Calculated properties

Crystal & Symmetry & Case & lab value & Theory & ΔE$_f$ [eV/atom] \\
\hline
NiCuGeO$_4$ & Imma & - & - & r2SCAN+U & -1.40 \\
ZnGa2SiO6 & Pbcm & - & - & DFT-r2SCAN & -2.28 \\
ZnO & I$\bar{4}$3m & - & ZnO (zincite, P63mc): formation enthalpy -348.28 kJ/mol (298 K) & DFT-r2SCAN & -1.48 \\
Y2Pt2Te5 & C2/m & - & - & r2SCAN+rVV10 & -1.08 \\
Bi$_2$GeS$_5$ & Pbca & - & - & r2SCAN+rVV10 & -0.39 \\
In$_9$Ti$_5$Ge$_6$ & P2$_1$ & - & - & DFT-r2SCAN & -0.29 \\
Bi$_4$Sn$_2$GaAg & I$\bar{4}$2m & - & - & r2SCAN+rVV10 & 0.13 \\
VTi$_3$Sr$_4$N$_8$ & P4mm & - & - & DFT-r2SCAN & -1.52 \\
Rh$_5$B$_2$ & C2/c & no spin & - & DFT-r2SCAN & -0.23 \\
HgCs$_2$S$_2$ & Pbam & - & - & r2SCAN+rVV10 & -1.05 \\
Si2Sb2Te & P21/m & - & - & r2SCAN+rVV10 & 0.02 \\
MnSb$_2$Se$_5$ & P1 & - & - & r2SCAN+rVV10 & -0.41 \\
CrCl$_2$ & Cmc2$_1$ & - & CrCl2 (Pnnm): formation enthalpy -395 kJ/mol, or -1.36 eV/atom (standard enthalpy) & r2SCAN+rVV10 & -1.45 \\
MnCo$_3$Se$_4$ & Cm & - & - & r2SCAN+rVV10 & -0.35 \\
Cu$_4$TiAs$_2$P$_2$ & R$\bar{3}$m & - & - & r2SCAN+rVV10 & -0.30 \\
CoGa2O5 & Pnnm & - & - & r2SCAN+U & -1.54 \\